Calculated properties

Crystal	Symmetry	Method	Result
Sc₂Hf₃	No. 63	r2SCAN	volume 23.1 Å³ per atom
GaTi17O36	I-4m2	r2SCAN	computed band gap 0.00 eV